DFT results

BiSrLi (Pnma), at T = 300 K by r2SCAN+rVV10 → lattice thermal conductivity along the a axis within a single 100 nm grain 2.0 W m-1 K-1, lattice thermal conductivity along the b axis within a single 100 nm grain 2.4 W m-1 K-1, κ_L along c in a single 100 nm grain 1.5 W m-1 K-1
GaAgSiSe4 (I-4), at T = 600 K by r2SCAN+rVV10 → phonon thermal conductivity 0.98 W m-1 K-1, isotopically pure lattice thermal conductivity 0.98 W m-1 K-1, lattice thermal conductivity including grain-boundary scattering (100 nm grains) 0.74 W m-1 K-1, lattice thermal diffusivity (D_lat) 0.60 mm²/s, C_V 1.63 MJ/(m³ K), anharmonic linewidth/frequency (heat-capacity-weighted, %) 5.5